Calculated properties

Compound & Case & Method & Remark & Result \\
\hline
unpassivated, adsorbate-free Ge(001) surface, 2×1 & reaction Si2H6(g) → SiH3* + SiH3* (dissociative adsorption; the two halves go to the two atoms of one dimer) at whichever two nearby dimer atoms give the lowest path (bare Ge and bare Ge), 2.56 nm² cell & r²SCAN+rVV10 & this method missed its lab check on barriers; a lower path may exist & activation energy with respect to the adsorbed reactant 0.91 eV; apparent barrier referenced to separated reactants 0.37 eV; energy barrier of the reverse step 2.34 eV; overall energy barrier (largest rise from any state to a later one) 0.91 eV \\
hydroxylated monoclinic HfO2(-111) with 2.3 terminal and 2.3 bridging OH/nm² & reaction O-H* + (O)2Hf(NMe2)2* → (O)3Hf(NMe2)* + HNMe2 (later ligand exchange; following O-H* + Hf(NMe2)4 → O-Hf(NMe2)3* + HNMe2 and then O-H* + O-Hf(NMe2)3* → (O)2Hf(NMe2)2* + HNMe2; the grafted Hf is bonded to four O of the surface), 1.31 nm² cell & r²SCAN+rVV10 & this method missed its lab check on barriers; may be largely strain & activation barrier relative to the start of the reaction pathway 0.74 eV; reverse activation energy from the adsorbed products 0.56 eV; overall kinetic barrier for reaction and desorption (largest cumulative climb between any state and a later one) 1.98 eV \\
(110) surface of silicon with every outermost atom terminated by a single hydrogen atom & etch step (*Si)(*SiH)SiF2 + HF(g) → (*SiH)SiF3 + *SiH (HF breaking the Si-Si back bond; once the site has reacted with 1 HF), 1.25 nm² cell & rev-vdW-DF2//r²SCAN+rVV10 & r2SCAN+rVV10 missed its lab check on barriers; a higher saddle may lie on the way & reaction barrier measured from the adsorbed initial state 1.23 eV; ΔE‡ measured from the separated reactants 0.97 eV; E_a (reverse) 2.78 eV \\
α-cristobalite SiO2(101) with 4.9 Si-CH3 per nm² & etch step (*O)3Si(CH3) + H2O(g) → (*O)3Si(OH) + CH4(g) (H2O replacing CH3), 1.63 nm² cell & r²SCAN+rVV10 & this method missed its lab check on barriers & reaction barrier measured from the adsorbed initial state 2.30 eV; ΔE‡ measured from the separated reactants 1.90 eV; reverse activation energy relative to the adsorbed products 3.20 eV; overall barrier height (greatest energy of any state above any preceding one, desorption steps included) 2.30 eV \\
hydroxylated (0001) surface of α-Al2O3 with a bridging OH density of 15.3 nm⁻² & reaction O-H* + (O)2Hf(NEtMe)2* → (O)3Hf(NEtMe)* + HNEtMe (later ligand exchange; following O-H* + Hf(NEtMe)4 → O-Hf(NEtMe)3* + HNEtMe and then O-H* + O-Hf(NEtMe)3* → (O)2Hf(NEtMe)2* + HNEtMe; the grafted Hf is bonded to two O and one OH of the surface), 1.37 nm² cell & HSE06-D3(BJ)//r²SCAN+rVV10 & r2SCAN+rVV10 missed its lab check on barriers & forward activation energy 0.08 eV; reverse activation energy from the adsorbed products 0.97 eV; overall kinetic barrier for reaction and desorption (largest cumulative climb between any state and a later one) 0.97 eV \\
H-covered Si(001)-2×1, with one Ge atom just under the site & reaction Si2H6(g) + H* → SiH3* + SiH4(g) (exchange with a surface group; the molecule's Si atom gives one of its own H atoms to the leaving group, and takes the surface's) at a surface Si atom, 2.36 nm² cell & RPBE//r²SCAN+rVV10 & not checked against measurements & activation energy with respect to the adsorbed reactant 1.55 eV; apparent barrier referenced to separated reactants 1.93 eV; reverse activation energy from the adsorbed products 1.85 eV; overall kinetic barrier for reaction and desorption (largest cumulative climb between any state and a later one) 1.93 eV \\
β-Si3N4(0001) with surface densities of 6.0 OH/nm² and 6.0 NH/nm² & etch step (*N)2(*NH)SiF + HF(g) + H2O(g) → (*N)(*NH)SiF2 + *NH + H2O(g) (HF breaking the Si-N back bond (to *N), with H2O as the proton's relay), 1.50 nm² cell & HSE06-D3(BJ)//r²SCAN+rVV10 & r2SCAN+rVV10 missed its lab check on barriers; the surface is metastable, as it has a lower form & reaction barrier with respect to the adsorbed reactant 1.37 eV; energy of the TS referenced to the separated reactants 0.28 eV; reverse activation energy from the adsorbed products 0.71 eV \\
4H-SiC(11-20):H & reaction CH3(g) + H* → CH4(g) (abstraction by a radical) at a surface Si atom, 1.07 nm² cell & RPBE//r²SCAN+rVV10 & r2SCAN+rVV10 missed its lab check on barriers & activation energy with respect to the adsorbed reactant 0.18 eV; apparent barrier referenced to separated reactants 0.23 eV; reverse activation energy from the adsorbed products 1.13 eV; overall kinetic barrier for reaction and desorption (largest cumulative climb between any state and a later one) 0.23 eV \\
clean tungsten (110) surface & reaction SiMe2Cl2 → SiC2H6* + Cl* + Cl* (SiMe2Cl2 = dichlorodimethylsilane), 1.13 nm² cell & r²SCAN+rVV10 & this method missed its lab check on barriers & energy barrier with respect to the adsorbed state 0.39 eV; transition-state energy referenced to the reactants at infinite separation -0.44 eV \\
clean molybdenum (110) surface & reaction C2H5S* → C2H4 + SH* at a full inhibitor layer of diethyl sulfide (bound by Et2S → C2H5S* + C2H5*; 2.6 per nm²), 1.54 nm² cell & rev-vdW-DF2//r²SCAN+rVV10 & r2SCAN+rVV10 missed its lab check on layers' densities and losses; a higher saddle may lie on the way; the reference surface relaxed to a lower form; the saddle may be that of another motion & barrier height 1.35 eV \\
bare GaN(10-10) surface & reaction AsH3(g) → AsH2* + H* (dissociative adsorption; AsH2 goes to the Ga atom and H to the N atom) at two bonded surface atoms (bare Ga and bare N), 1.32 nm² cell & RPBE//r²SCAN+rVV10 & r2SCAN+rVV10 missed its lab check on barriers; a higher saddle may lie on the way & activation energy with respect to the adsorbed reactant 0.70 eV; apparent barrier referenced to separated reactants 0.45 eV; energy barrier of the reverse step 2.36 eV \\
Re(0001) with 1.0 Cl per nm² on its terrace & etch step *ReCl + *Cl → ReCl2(g) (the Re is an adatom, and takes Cl from the terrace), 1.05 nm² cell & rev-vdW-DF2//r²SCAN+rVV10 & not checked against measurements; a higher saddle may lie on the way & barrier height 0.83 eV; reverse activation energy from the adsorbed products 0.64 eV \\